Computed values

ωB97M-V//r²SCAN+rVV10 predicts that InBr3/α-cristobalite SiO2(101), single-silanol density 4.9 nm⁻² (molecular adsorbate, areal density 0.61 nm⁻²) (remark: the same calculation in r2SCAN+rVV10 missed its lab check; counts from the monomer, though the vapour can be largely dimers) has an energy of adsorption, negative when adsorption is favorable of -1.24 eV. r²SCAN predicts that a Ga atom (bonded to 4 O; 2.84 Å from the defect) at interstitial H (charge -1; as H on metal; nearest metals In at 1.8 Å, In at 2.0 Å, Ga at 2.8 Å, In at 3.0 Å and Ga at 3.7 Å) in amorphous In-Ga oxide (In:Ga = 3:1) (remark: not checked against measurements; a learned potential made the glass; usually not the lowest form at this charge; without the cell's charged background, about 0.2 eV higher per unit of positive charge; with the core hole its sign may differ) has an initial-state Ga 1s core-level binding energy shift relative to the Ga average in the defect-free film of -0.31 eV and an initial-state ΔBE(Ga 1s) vs. the same atom without the defect of -0.07 eV. HSE06 ΔSCF predicts that an O atom (bonded to 3 Al at 1.70 to 2.01 Å; 2.6 Å from the defect's centre; 2.9 Å into the amorphous Al2O3 from the interface at the N face (000-1) of Al0.25Ga0.75N) at an O vacancy (charge 0; 1.1 Å into the amorphous Al2O3 from the interface at the N face (000-1) of Al0.25Ga0.75N) in a stack of Al0.25Ga0.75N(0001)–Al2O3 interface structure (remark: atoms' shifts narrowly missed their lab check; one small model of the interface; the glass has partly ordered; atoms move off their sites) has a ΔEB(O 1s) relative to the same atom in the defect-free system of -0.35 eV. rev-vdW-DF2 with spin-orbit coupling gives the AbA CaC configuration of single-layer WSSe atop single-layer WSe2 with the S face of the S-W-Se sandwich in contact (stacking sequence read from the bottom up, capital letters denote anions, lattice-matched by strain) (remark: not checked against measurements) a vacuum-aligned VBM at K (upper-side vacuum) of -4.361 eV, a layer 1 contribution to the VBM (layers counted from the bottom) of 99 %, a layer 2 contribution to the VBM (layers counted from the bottom) of 1 %, an EC(K) − E_vac,top of -3.737 eV, a proportion of the conduction-band-edge state localised in layer 1 from the bottom of 0.00 % and a proportion of the conduction-band-edge state localised in layer 2 from the bottom of 100 %. ωB97M-V//PBE0-D3(BJ) gives the gas-phase reaction [Mg(OH)2]2 → 2 Mg(OH)2 (remark: not checked against measurements) a dissociation enthalpy (T = 298 K) of 283.7 kJ/mol, a Gibbs free energy of reaction at 298 K and 1 bar of 228 kJ/mol, a Gibbs free energy of reaction at 500 K and 1 bar of 191 kJ/mol and a Gibbs free energy of reaction at 700 K and 1 bar of 156 kJ/mol. ωB97M-V//ωB97X-D3(BJ) gives the reaction La(SH)2(g) → La(SH)(g) + SH(g) (remark: not checked against measurements; spin-contaminated) a bond dissociation energy (BDE) at 0 K of 3.71 eV. scalar-relativistic MP2 predicts that an isolated pair of neutral Fe and Ba atoms (lowest electronic state found, relative to the separate atoms) (remark: not checked against measurements) has a two-body interaction energy at 0.4 Å separation of 4192.3 eV, a two-body interaction energy at 0.45 Å separation of 2983.1 eV, a two-body interaction energy at 0.5 Å separation of 2126.0 eV, a two-body interaction energy at 0.6 Å separation of 1148.1 eV, a two-body interaction energy at 0.7 Å separation of 671.4 eV and a two-body interaction energy at 0.8 Å separation of 404.0 eV. r²SCAN+rVV10 gives Me2S2 adsorbed on bare Cu(111) (molecular adsorbate, areal density 1.14 nm⁻²) (remark: at best metastable, as a reacted form is lower in r2SCAN+rVV10) an E_def,surf of 0.09 eV, an adsorbate deformation energy of 0.13 eV, an interaction energy between the distorted adsorbate and distorted surface of -1.49 eV and an E_ads,nl (nonlocal dispersion part of the adsorption energy) of -0.49 eV. HSE06 ΔSCF on r²SCAN geometries predicts that an O atom (neighbours Zn at 2.01 Å (which has 4 O), Zn at 2.04 Å (5 O), In at 2.12 Å (5 O), In at 2.15 Å (5 O); 2.12 Å from the defect) at an O vacancy (charge +2; the missing O was bonded to 1 In, 1 Ga and 2 Zn; nearest metals Zn at 1.8 Å, In at 2.1 Å, Zn at 2.5 Å, Ga at 2.7 Å and Zn at 3.1 Å) in amorphous In-Ga-Zn oxide (In:Ga:Zn = 2:1:3) (remark: not checked against measurements; a learned potential made the glass; includes a lasting rearrangement of the glass; without the cell's charged background, about 0.2 eV higher per unit of positive charge) has an O 1s core-level binding energy shift relative to the O average in the defect-free film of 0.27 eV. PBEsol on HSE06 geometries gives Cl on C's site in 4H-SiC (P63mc) (4H polytype, charge 0, spin 1/2, on the hexagonal site of C, about Cs symmetry, nucleus: C with 4 Si at 1.83 to 1.91 Å, 1.83 Å from the atom with the most spin, mean of 2 alike) a ¹³C isotropic hyperfine parameter a_iso of 23.8 MHz, a b(¹³C) (where A∥ = a + 2b) of 2.21 MHz and an integrated spin magnetization in the atom's Voronoi volume of 0.033 electrons. transition-state theory on r²SCAN+rVV10 predicts that the reaction [C6H5N]H* + SiH2(NEt2)2 → [C6H5N]SiH2(NEt2)* + HNEt2 (SiH2(NEt2)2 = bis(diethylamino)silane) at a full inhibitor layer of aniline (bound by aniline → C6H6N* + ½ H2; 2.6 per nm²) on clean Mo(110) (10 Pa gas pressure, 1.54 nm² cell) (remark: not checked against measurements; an unconfirmed saddle; with estimated vibrations) has a kB T² d ln k/dT for the reaction from the adsorbed state at 250 °C of 1.66 eV, a log10(ν / s⁻¹) of the reaction out of the adsorbed state at 250 °C of 11.7, a lg(k/s⁻¹) for the reaction starting from the adsorbed state, 250 °C of -4.3, a log10 of the backward rate constant (s⁻¹) at 250 °C of 1.3 and a log10 of the fraction of impinging molecules that react at 250 °C of -16.7. transition-state theory on ωB97M(2)//PBE0-D3(BJ) gives the gas-phase reaction Ni(dmap)2 + H2O → Ni(OH)(dmap) + Hdmap (dmap: 1-dimethylamino-2-propoxo) (remark: not checked against measurements; the saddle lies below the separated products; far from the other functionals; a ground state's spin is unsure; the products need a change of spin; the barrier from the reactants' complex may be much higher) a log10 of the pseudo-first-order rate constant in s⁻¹ at 100 Pa of co-reactant and 200 °C of -5.8, a log10 of the pseudo-first-order rate constant in s⁻¹ at 100 Pa of co-reactant and 300 °C of -4.3 and a log10 of the pseudo-first-order rate constant in s⁻¹ at 100 Pa of co-reactant and 400 °C of -3.3. RPBE ΔSCF on r²SCAN+rVV10 geometries predicts that a C atom (bonded to 3 H and Si; one of 3 alike) of intact adsorbed SiMe3(OH) on clean RuAl(110) surface (coverage = 1.00/nm2) (remark: not checked against measurements; the hole is probably overscreened in this small cell; a charge-transfer final state, so the main line may lie higher) has a core-level C 1s binding-energy shift (relative to C bonded to 3 H and Si in gaseous SiMe3(OH), after adding the adsorbate-free surface's work function) of -0.06 eV. r²SCAN+rVV10//rev-vdW-DF2 gives the TaN(10-11) surface reaction Ta(NH3)Cl3* → Ta(NH3)Cl2* + Cl* (ε phase, N-terminated slab) (remark: the same calculation in rev-vdW-DF2 missed its lab check) a forward activation barrier from the adsorbed reactant of 0.24 eV. r²SCAN-D4//ωB97X-D3(BJ) predicts that gaseous tBuCl (name: tert-butyl chloride) (remark: the ion is at best metastable) has an adiabatic ionization energy of 10.02 eV. DD-RSH-CAM gives Er on B's site in h-BN (P63/mmc) (remark: a charge may not be stable; 4f levels left out) a (+/2+) level relative to the valence band maximum of 0.12 eV and a (+/2+) level's depth below the conduction band minimum of 6.61 eV. DD-r²SCAN predicts that V_Ga in CuAu-type GaInAs2 (total magnetization (μB): 1 for q = -2, 0 for q = -3) has a mass-weighted displacement ΔQ between charge states -2 and -3 of 3.91 amu^½ Å and a maximum atomic displacement between charge states -2 and -3 of 0.27 Å. r²SCAN+rVV10 predicts that a single Ru adatom on the W(110) surface whose outermost layer is one-quarter Sb (remark: this method missed its lab check on metal adatoms; the adatom is metastable, as it's lower once it enters or rearranges the surface; the adatom is partly embedded, or the surface buckles under it; the added element's arrangement is assumed) has an atomic adsorption energy with respect to the isolated atom (negative means binding) of -5.809 eV. r²SCAN gives Mn at the Σ5 (310)[001] symmetric tilt grain boundary in fcc Ir (one solute atom per 0.94 nm²) (remark: this method missed its lab check) a minimum segregation energy over all sites, relative to a substitutional site in bulk Ir (negative if bound) of -0.23 eV. ωB97M-V//ωB97X-D3(BJ) gives the gas-phase ion-pair formation e⁻ + BH2I → BH2⁺ + I⁻ + e⁻ (remark: not checked against measurements) a reaction threshold energy from thermochemistry at 0 K of 8.90 eV. HSE06 on r²SCAN geometries gives a Zn atom (bonded to 4 O; 3.55 Å from the defect) at interstitial H (charge +1; as a hydroxyl; nearest metals Zn at 2.4 Å, In at 2.5 Å, Zn at 2.8 Å, Zn at 2.9 Å and Ga at 3.2 Å) in a-InGaZnO4 (low density, 4.75 g/cc) (remark: such values missed their lab check; a learned potential made the glass; includes a lasting rearrangement of the glass) a ⁶⁷Zn quadrupolar coupling constant C_Q of 37.9 MHz. RPBE-D3//r²SCAN+rVV10 predicts that atomic Cl adsorbed on fluorinated rutile SnO2(110), with 4.7 terminal F and 4.7 bridging F per nm² (adsorbate loading of 0.78 per nm²) (remark: not checked against measurements; depends on the slab's thickness) has an energy of adsorption, negative when adsorption is favorable of -0.17 eV and an adsorption energy with respect to 1/2 Cl2(g) of 1.12 eV. r²SCAN + Boltzmann transport with electron-phonon scattering predicts that Ni2HfSi2 (I4/mmm, #139) (remark: this method missed its lab check on Hall coefficients for a constant mean free path) has a low-field Hall coefficient R0 for H ∥ a at T = 295 K of 0.709 ×10⁻¹⁰ m³/C, a normal Hall coefficient at 295 K in a weak magnetic field parallel to c (negative for n-type conduction) of 0.354 ×10⁻¹⁰ m³/C, an ordinary RH at 295 K (low-field limit, directional average, negative if electron-like) of 0.591 ×10⁻¹⁰ m³/C and a μ_Hall (295 K, e-ph scattering only, from direction-averaged quantities) of 5.0 cm²/(V s). optB88-vdW//rev-vdW-DF2 gives CHC adsorbed on Si-terminated PtSi(011) (axes b < a < c) (remark: the same calculation in rev-vdW-DF2 missed its lab check) a formation energy w.r.t. CH4(g) + H2(g) of 3.41 eV.